At the RPBE level, the hop of a single Ga impurity into an adjacent Ag vacancy in cubic Ag (Fm-3m) (2.9 Å jump with fractional vector 0, 0.5, 0.5) (remark: not checked against measurements) shows an energy barrier of 0.24 eV.
According to RPBE, the hop of a single Mo impurity into an adjacent Ru vacancy in hexagonal Ru (P6_3/mmc) (2.7 Å jump with fractional vector 1, 1, 0) (remark: not checked against measurements) has an energy barrier of 1.79 eV.